Computed values

| Formula | Symmetry | System | Functional | Remark | Result |
|---|---|---|---|---|---|
| ordered GeSe0.25S0.75 | #2 | Ag_i center, an ordered alloy, with the pure elements as reservoirs | rev-vdW-DF2 with HSE06 band edges | a lower state may be missing; not checked against measurements | midgap formation energy 1.33 eV; q minimizing the formation energy E_f(q) at E_F = E_g/2 above the VBM 1 e |
| ordered Hf0.5Zr0.5O2 | #4 | Ar_i center, an ordered alloy, with the pure elements as reservoirs | DFT-HSE06 | a lower state may be missing; not checked against measurements | midgap formation energy 7.29 eV; q minimizing the formation energy E_f(q) at E_F = E_g/2 above the VBM 0.00 e; defect formation energy at the valence band maximum (q = 0) 7.29 eV |
| trigonal tellurium | #152 | Ag_i center, with the pure elements as reservoirs | DFT-HSE06 | an unsure finite-size correction; a lower state may be missing; not checked against measurements | midgap formation energy 0.76 eV; q minimizing the formation energy E_f(q) at E_F = E_g/2 above the VBM 1 e; defect formation energy at the valence band maximum (q = +1) 0.45 eV |
| rock-salt lead selenide | #225 | Si_Pb center, with the pure elements as reservoirs | r2SCAN+rVV10 with HSE06 band edges | not checked against measurements | midgap formation energy 1.77 eV; q minimizing the formation energy E_f(q) at E_F = E_g/2 above the VBM 2 e |
| luzonite Ga3AlAs4 | P-43m | K on Ga's site, an ordered alloy, with the pure elements as reservoirs | r2SCAN with HSE06 band edges | not converged with the cell's size; not checked against measurements | midgap formation energy 3.13 eV; q minimizing the formation energy E_f(q) at E_F = E_g/2 above the VBM -1 e |
| ferroelectric lithium niobate | - | Mn_Nb center, with the pure elements as reservoirs | DFT-HSE06 | a hybrid suits this metal reservoir poorly; not checked against measurements | midgap formation energy 5.13 eV; q minimizing the formation energy E_f(q) at E_F = E_g/2 above the VBM -1 e; defect formation energy at the valence band maximum (q = +2) 3.91 eV; defect formation energy at the valence band maximum (q = +1) 5.08 eV; defect formation energy at the valence band maximum (q = 0) 6.32 eV; defect formation energy at the valence band maximum (q = -1) 7.70 eV |
| ordered AlSb0.75As0.25 | #215 | Re_Al center, an ordered alloy, with the pure elements as reservoirs | rev-vdW-DF2 with HSE06 band edges | not checked against measurements | midgap formation energy 3.92 eV; q minimizing the formation energy E_f(q) at E_F = E_g/2 above the VBM 0.00 e |
| Ge4Se3S | P-1 | Er on Ge's site, an ordered alloy, on the 2i site with 1 S + 2 Se neighbours at a mean 2.53 Å, with the pure elements as reservoirs | DFT-HSE06 | the guest's 4f shell is frozen; not checked against measurements | midgap formation energy -3.62 eV; q minimizing the formation energy E_f(q) at E_F = E_g/2 above the VBM 1 e; defect formation energy at the valence band maximum (q = +1) -4.35 eV |
| ordered Ga0.25Al0.75P | #215 | Hf_Ga center, an ordered alloy, with the pure elements as reservoirs | DFT-HSE06 | a hybrid suits this metal reservoir poorly; not checked against measurements | midgap formation energy 0.33 eV; q minimizing the formation energy E_f(q) at E_F = E_g/2 above the VBM 1 e; defect formation energy at the valence band maximum (q = +1) -0.82 eV; defect formation energy at the valence band maximum (q = 0) 1.13 eV |
| rhombohedral barium titanate | #160 | Pd_Ba center, with the pure elements as reservoirs | r2SCAN with HSE06 band edges | not checked against measurements | midgap formation energy 7.65 eV; q minimizing the formation energy E_f(q) at E_F = E_g/2 above the VBM 0.00 e |
| ordered ZnSe0.25S0.75 | #215 | Cl_Se center, an ordered alloy, with the pure elements as reservoirs | DFT-HSE06 | not checked against measurements | midgap formation energy -0.09 eV; q minimizing the formation energy E_f(q) at E_F = E_g/2 above the VBM 1 e; defect formation energy at the valence band maximum (q = +1) -1.61 eV |
| wurtzite InN | P63mc | Ba on In's site, with the pure elements as reservoirs | DFT-HSE06 | an unsure finite-size correction; not checked against measurements | midgap formation energy 1.49 eV; q minimizing the formation energy E_f(q) at E_F = E_g/2 above the VBM 0.00 e; defect formation energy at the valence band maximum (q = 0) 1.49 eV; defect formation energy at the valence band maximum (q = -1) 2.08 eV |